Computed values

Ru(0001) surface with a monolayer of hydrogen adsorbed at fcc hollow sites, C atom (bonded to 3 H and C; one of 4 alike) of intact adsorbed SiH2(NEt2)2, surface coverage 0.63 nm⁻²
functional: r2SCAN+rVV10
remark: at best metastable, as a reacted form is lower
d_C-H: 1.09 Å
C-C bond distance: 1.52 Å
height h above the top non-H atom of the adsorbate-free slab: 3.7 Å

bare (100)-oriented silicon surface with asymmetric dimers in a primitive (2×2) pattern, C atom (bonded to 2 H, N and C) of intact adsorbed EtNH2, surface coverage 0.85 nm⁻²
functional: r2SCAN+rVV10
d_C-H: 1.09 Å
d_C-N: 1.49 Å
C-C bond distance: 1.51 Å
height h above the top non-H atom of the adsorbate-free slab: 1.5 Å

clean c-TaN(100) with a distorted structure, C atom (bonded to 3 H and O) of intact adsorbed SiMe3(OMe), surface coverage 0.65 nm⁻²
functional: r2SCAN+rVV10
remark: the thin slab distorts; the surface is metastable, as it has a lower form; at best metastable, as a reacted form is lower
d_C-H: 1.09 Å
d_C-O: 1.45 Å
height h above the top non-H atom of the adsorbate-free slab: 2.2 Å

H-terminated Si₀.₅Ge₀.₅(100)-(2×1) (one H per dimer atom), C atom (in C2H5Zn; bonded to 3 H and C) of the adsorbed product of the step Si-H* + ZnEt2 → Si-ZnEt* + C2H6, surface coverage 0.82 nm⁻²
functional: r2SCAN+rVV10
remark: one random arrangement of the alloy; the product may have lower forms
d_C-H: 1.09 Å
C-C bond distance: 1.53 Å
height h above the top non-H atom of the adsorbate-free slab: 3.4 Å

OH-terminated m-ZrO₂(001) (7.5 bridging OH nm⁻²), C atom (in C12H29N3Ta; bonded to 3 H and C; one of 7 alike) of the adsorbed product of the step O-H* + Ta(NtBu)(NEt2)3 → O-Ta(NtBu)(NEt2)2* + HNEt2, surface coverage 0.93 nm⁻²
functional: r2SCAN+rVV10
remark: the product may have lower forms
d_C-H: 1.09 Å
C-C bond distance: 1.53 Å
height h above the top non-H atom of the adsorbate-free slab: 3.2 Å

hydroxylated α-Al2O3(0001), with 15.3 bridging OH per nm², C atom (in C5H5Ni; bonded to H, 2 C and Ni; one of 5 alike) of the adsorbed product of the step O-H* + NiCp2 → O-Ni(C5H5)* + CpH, coverage 0.73 per nm²
functional: r2SCAN+rVV10
remark: the product may have lower forms
d_C-H: 1.08 Å
shortest C–C bond length: 1.42 Å
longest C–C bond length: 1.43 Å
d_C-Ni: 2.19 Å
height h above the top non-H atom of the adsorbate-free slab: 3.3 Å

β-Si₃N₄ (0001) surface without adsorbates, C atom (in C8H21N2Si; bonded to 2 H, C and N; one of 4 alike) of reacted SiH2(NEt2)2 (split into C8H21N2Si (on N and Si) and H (on Si)), surface coverage 0.67 nm⁻²
functional: r2SCAN+rVV10
remark: the surface is metastable, as it has a lower form; other products may be lower
d_C-H: 1.09 Å
C-C bond distance: 1.52 Å
d_C-N: 1.52 Å
height h above the top non-H atom of the adsorbate-free slab: 2.1 Å

α-cristobalite SiO2(101) with 2.4 OSiMe3 and 2.4 OH per nm², C atom (in CH2; bonded to 2 H, and to C and Si of the surface) of reacted CH2 (turned into C2H5 (with CH3 from the slab, on Si)), coverage 0.61 per nm²
functional: r2SCAN+rVV10
remark: one of several forms of this termination; other products may be lower
d_C-H: 1.10 Å
bond length from adsorbate C to surface C: 1.53 Å
adsorbate–substrate bond distance d(C–Si): 1.89 Å
height h above the top non-H atom of the adsorbate-free slab: -1.2 Å

clean monoclinic HfO₂(001) surface, C atom (bonded to 2 H and C, and to Hf of the surface) of intact adsorbed C2H4, surface coverage 0.95 nm⁻²
functional: r2SCAN+rVV10
remark: the surface is metastable, as it has a lower form; a bond of the surface opens
d_C-H: 1.10 Å
C-C bond distance: 1.52 Å
adsorbate–substrate bond distance d(C–Hf): 2.28 Å
height h above the top non-H atom of the adsorbate-free slab: 0.8 Å

clean (101̄0)-oriented GaN surface, C atom (bonded to H and 2 C; C-C 1.39 Å) of intact adsorbed pyridine, surface coverage 1.01 nm⁻²
functional: r2SCAN+rVV10
d_C-H: 1.08 Å
height h above the top non-H atom of the adsorbate-free slab: 4.7 Å

bare In0.5Ga0.5As(110), C atom (bonded to H and 2 C) of intact adsorbed hexafluoroacetylacetone (enol), coverage 0.69 per nm²
functional: r2SCAN+rVV10
remark: the alloy is an ordered stand-in
d_C-H: 1.08 Å
shortest C–C bond length: 1.34 Å
longest C–C bond length: 1.48 Å
height h above the top non-H atom of the adsorbate-free slab: 1.7 Å

clean (110)-oriented RuAl surface, C atom (bonded to H and 2 C, and to Ru and Al of the surface) of intact adsorbed CoCp2, surface coverage 1.00 nm⁻²
functional: r2SCAN+rVV10
remark: partly dissociated, with a bond stretched by over 18%; may be in another magnetic state; at best metastable, as a reacted form is lower
d_C-H: 1.09 Å
shortest C–C bond length: 1.45 Å
longest C–C bond length: 1.50 Å
adsorbate–substrate bond distance d(C–Ru): 2.30 Å
adsorbate–substrate bond distance d(C–Al): 2.31 Å
height h above the top non-H atom of the adsorbate-free slab: 2.0 Å